First-principles data

crystal; symmetry; case; method; activation energy for copper migration by the vacancy mechanism along the most favourable path, from a machine-learned interatomic potential [eV]
CuS2; Pnnm; ion: Cu, by: vacancy, directions: 1; a learned potential (on structures that it relaxed and DFT didn't); 1.06